DFT results

thermal ALD of RhSi on Si-terminated MnP-type RhSi(011) (axes b < a < c) from Rh(CH2CHCH2)(CO)2, then SiH3Cl, doses: 10 Pa for 2 s then 100 Pa for 10 s, with 5 s purges by a mean-field microkinetic model on r²SCAN+rVV10//rev-vdW-DF2 (worse than guessing on published processes) (remark: this model missed its lab check; growth from the precursor alone may be false; the model has no sink for the precursor's carbon, so any that stays limits growth; no sign that the precursor is stable; some by-products' volatility is assumed) -> maximum deposition temperature within the ALD window, scanned from 50 to 400 °C 350 °C
H/Si0.5Ge0.5(100)-(2×1) with two H per dimer, one on each atom, surface Si atom (bonded to H, Si and Ge, and to Cl of the adsorbate; level with the adsorbate-free surface's top heavy atom) beside reacted Cl2 (split into Cl (on Ge) and Cl (on Si)), adsorbed at an areal density of 0.82/nm² by HSE06 ΔSCF on r²SCAN+rVV10 geometries (remark: one random arrangement of the alloy; other products may be lower) -> binding energy Eb of the silicon 2p3/2 level with respect to the vacuum level of the surface without adsorbates (calibrated to one measured line) 104.96 eV, Si 2p3/2 binding energy shift relative to the substrate peak 0.95 eV
gas-phase ion-pair formation e⁻ + GaH3(py) → GaH3⁻ + pyridine⁺ + e⁻, py: pyridine by B2GP-PLYP-D3(BJ)//ωB97X-D3(BJ) (remark: not checked against measurements) -> 0 K thermochemical limit for the reaction 9.91 eV
α-cristobalite SiO2(101) with single silanols (one OH per surface Si) at 4.9 per nm², reaction B-O-H* + Hf(NMe2)4 → B-O-Hf(NMe2)3* + HNMe2 (next cycle's ligand exchange; following O-H* + BCl3 → O-BCl2* + HCl and then O-BCl2* + H2O → O-BCl(OH)* + HCl and then O-BCl(OH)* + H2O → O-B(OH)2* + HCl; the grafted B is bonded to one O of the surface), periodic surface cell, 1.63 nm² by RPBE//r²SCAN+rVV10 (remark: not checked against measurements) -> energy of adsorption before reaction, with negative values for bound states -0.21 eV, energy of the separated products relative to the separated reactants 0.53 eV, reaction energy for the lowest-energy site found, between separated reactants and separated products -0.27 eV, energy of the adsorbed products relative to the separated reactants, before desorption -0.84 eV, desorption energy of the gaseous product 1.38 eV
dissociation of gaseous (COF)2⁺ into CFCFO and O⁺, parent molecule: oxalyl fluoride by ωB97M-V//ωB97X-D3(BJ) (remark: not checked against measurements; a ground state's spin is unsure) -> D(0 K) 9.44 eV
InGaZnO4 in P2/m, Mn on Ga's site, Ga and Zn ordered in rows, charge +2, spin 1, about Cs symmetry, nucleus: O with 1 Mn at 1.73 Å, 1 Ga at 2.04 Å and 1 Zn at 2.14 Å, 1.73 Å from the atom with the most spin, mean of 2 alike by PBEsol on HSE06 geometries -> isotropic ¹⁷O hyperfine constant A_iso -3.33 MHz, ¹⁷O anisotropic HFCC A_aniso (A∥ = A_iso + 2A_aniso) -9.67 MHz, ¹⁷O CQ 6.16 MHz, spin density integrated over the atom's Voronoi cell 0.071 electrons
gas-phase cleavage of Fe(CO)(NO)2⁺ into Fe(CO)(NO) and NO with charge retention on NO by ωB97M-V//ωB97X-D3(BJ) (remark: not checked against measurements; spin-contaminated) -> D(0 K) 3.44 eV
elementary step AlBrCl3* → AlBrCl2* + Cl* at the Al/Sc-terminated (111) surface of Al3Sc by rev-vdW-DF2 (remark: this method puts whole depositions too far uphill) -> reaction energy relative to isolated adsorbed species, without coadsorbate interactions -0.72 eV
amorphous Al2O3 surface with an OH density of 7.2 nm⁻², reaction O-H* + Ru(tmm)(CO)3 → O-Ru(CO)3(tmm·H)* (Ru(tmm)(CO)3 = tricarbonyl(trimethylenemethane)ruthenium) at a full inhibitor layer of butylphosphonic acid (bound by BuPO3H2 + OH* → PC4H10O3* + H2O; 5.4 per nm²), simulation cell cross-section 1.11 nm² by HSE06-D3(BJ)//r²SCAN+rVV10 (remark: not checked against measurements; a structure isn't fully relaxed; from a constrained structure, not a true saddle; one patch of a glass that a learned potential made; the reference layer relaxed to a lower form; the slab has a lower form) -> TS energy relative to separated reactants 13.46 eV, activation barrier from the adsorbed state 14.00 eV, ETS(inhibited) − ETS(uninhibited), each at its best site 12.81 eV
V2B3 in Cmcm by r²SCAN + Boltzmann transport (remark: this method missed its lab check) -> phonon-limited electrical resistivity along a at 373 K 17.9 micro-ohm cm, b-axis phonon-limited resistivity at 373 K 23.2 micro-ohm cm, phonon-limited electrical resistivity along c at 373 K 14.8 micro-ohm cm, direction-averaged phonon-limited resistivity at 373 K 18.0 micro-ohm cm
OH* → H* + O* on Co/Si-terminated CoSi(100) by rev-vdW-DF2 (remark: not checked against measurements) -> reaction energy relative to isolated adsorbed species, without coadsorbate interactions 0.19 eV
SiH3O⁺ (rearranged structure) + GaCl2⁻ ion-pair channel of electron collisions with GaCl2(OSiH3) in the gas phase by r²SCAN-D4//ωB97X-D3(BJ) (remark: not checked against measurements) -> 0 K thermochemical limit for the reaction 7.61 eV
amorphous oxide of In and Zn in the atomic ratio 1:3, O atom (bonded to 1 In and 2 Zn; 3.56 Å from the defect) at interstitial H (charge -1; as H on metal; nearest metals Zn at 1.7 Å, Zn at 1.7 Å, Zn at 2.9 Å, In at 2.9 Å and Zn at 3.1 Å) by DFT-r2SCAN (remark: not checked against measurements; a learned potential made the glass; usually not the lowest form at this charge; without the cell's charged background, about 0.2 eV higher per unit of positive charge; with the core hole its sign may differ) -> O 1s XPS binding energy shift (initial-state approximation) referenced to the mean of all O sites in the defect-free film -0.55 eV, initial-state chemical shift of the O 1s XPS binding energy from the same atom's defect-free value -0.05 eV
amorphous Ga-Zn oxide (Ga:Zn = 1:1), O atom (bonded to 2 Ga and 2 Zn; 3.32 Å from the defect) at interstitial H (charge +1; as a hydroxyl; nearest metals Ga at 2.2 Å, Zn at 2.4 Å, Zn at 2.5 Å, Zn at 2.6 Å and Ga at 2.7 Å) by HSE06 on r²SCAN geometries (remark: such values missed their lab check; a learned potential made the glass) -> ¹⁷O quadrupole coupling constant (C_Q) 2.38 MHz
amorphous HfO2 surface with an OH density of 6.7 nm⁻², reaction HfCl4 → HfCl3* + Cl* at a full inhibitor layer of 2,2,6,6-tetramethyl-3,5-heptanedione (enol) (bound by Hthd + OH* → C11H19O2* + H2O; 1.7 per nm²), less one molecule per cell,, surface cell area 1.19 nm², p = 10 Pa by transition-state theory on rev-vdW-DF2//r²SCAN+rVV10 (remark: not checked against measurements; one patch of a glass that a learned potential made; the product can fall back, so it assumes a further step that takes 1 s; with estimated vibrations) -> common logarithm of the net per-site reaction rate in s⁻¹ at 150 °C, competition from other reactions ignored 2.2, common logarithm of the net per-site reaction rate in s⁻¹ at 250 °C, competition from other reactions ignored 1.9, common logarithm of the net per-site reaction rate in s⁻¹ at 350 °C, competition from other reactions ignored 1.8
Si, Mo_{Si}, -1 charge state, electron spin 1/2, approximately tetragonal (D2d) center by r²SCAN on HSE06 geometries -> integrated spin density summed over all Mo sites 1.04 electrons, integrated spin density summed over all Si sites -0.04 electrons